Computed values

Within r2SCAN+SOC, Co$_2$RuSn [Fm$\bar{3}$m] is found to have a density of electronic states g(E) within roughly 0.2 eV on either side of the Fermi level of 0.595 states/eV per atom, a maximum local spin moment of 1.730 Bohr magnetons and a maximum magnitude of the site-projected orbital moment of 0.081 Bohr magnetons.

GaInNAs [Pmn2$_1$] was studied in OFR2, where its density of electronic states g(E) within roughly 0.2 eV on either side of the Fermi level equals 0.020 states/eV per atom.

Within PBEsol, Zr$_4$N$_3$ [Cmmm] is found to have a ρ(300 K) of 22.6 μΩ·cm.

Within HSE06, Ba4CaTe5 [I4/mmm] is found to have a density of 4.890 g cm⁻³, a mean nearest-neighbour (NN) spacing of 3.377 Å, a lattice constant a of 4.914 Å, a cell length c of 34.52 Å and a mean distance d$_{avg}$ of the 6 nearest atoms from the Ca site of 3.403 Å.

NbCrN [P4/nmm] (-2% uniaxial strain along [001]) was studied in OFR2, where its density of electronic states g(E) within roughly 0.2 eV on either side of the Fermi level equals 0.387 states/eV per atom, its elastic strain energy equals 7.319 meV/atom and its axial stress under uniaxial loading (tensile positive) equals -10.48 GPa.

Within LDA, Mo$_2$AlC MAX phase is found to have a density of electronic states g(E) within roughly 0.2 eV on either side of the Fermi level of 0.479 states/eV per atom.

Within r2SCAN, Ba2IrZnO6 [Fm-3m] (-2% biaxial strain in the (001) plane) (remark: not the ground state; without LO-TO splitting) is found to have a highest phonon wavenumber at q = 0 (without LO–TO splitting) of 756 cm-1.

Within PET-MAD-S 1.6 (machine-learned potential), Sc$_4$PTe$_4$ [C2/m] is found to have a cell volume per atom of 26.1 Å3/atom.